Computed values

GAM predicts that Nb2MnIn (P4/mmm, No. 123) has a density of states N(E) averaged over approximately EF ± 0.4 eV of 0.819 states/eV per atom. optB88-vdW gives the (110) face of Ru3B (Cmcm, No. 63) (13.3 Å slab) a density of states N(E) averaged over approximately EF ± 0.2 eV of 0.958 states/eV per atom. PET-OMat-S (machine-learned potential) predicts that Zn substituting for Mg in Li2CaMgCl6 (R3) (1 in 4) has a substitutional energy of 2.4 eV. r2SCAN predicts that the (001) surface of Pt2Pd4In (C2/m) (12.5 Å film) has a surface energy of 2.1 J m⁻². r2SCAN predicts that Ag8Ga2Sb (C2/m, No. 12) has a formation energy from the elements of 0.0 eV atom⁻¹. optB88-vdW predicts that neutral antisite S on the Se sublattice (site 3 of 4) in TaPt2S2Se4 (Cm, No. 8) (27-atom simulation cell) has a density of states N(E) averaged over approximately EF ± 0.4 eV of 0.338 states/eV per atom. HISS gives a (100)-oriented film of MgHfBi (t_film ≈ 11 Å, surface ∥ parent {110}_tet, Al replacing the outermost Mg) a density of states N(E) averaged over approximately EF ± 0.2 eV of 0.356 states/eV per atom. r2SCAN gives the (100) face of Mg2ScZn (I4/mmm, No. 139) (4.5 Å slab) a density of states N(E) averaged over approximately EF ± 0.2 eV of 0.579 states/eV per atom.